HSE06 on r2SCAN geometries gives an O atom (bonded to 3 In and 1 Zn; 3.21 Å from the defect) at an O vacancy with one H 2.1 Å away (charge -1; as H on metal; the missing O was bonded to 3 In; the metals nearest to the vacant site are In at 1.7 Å, In at 1.8 Å, In at 2.2 Å, In at 3.6 Å and In at 3.9 Å) in amorphous In-Zn oxide (In:Zn = 5:1) (remark: such values missed their lab check; a learned potential made the glass; the structure isn't a minimum in HSE06; metals trap two of the electrons, and in HSE06 such forms are almost never as stable as charge +1) a quadrupole coupling C_Q of ¹⁷O of 1.88 MHz.